CuCs₃F₅ [P4/mbm], uniaxial strain ε = +1.5% along [110] / PBE / magnetic moment: 0.11 Bohr magnetons per atom
CrNbSe4, sheet / optB86b-vdW / magnetic moment: 0.42 Bohr magnetons per atom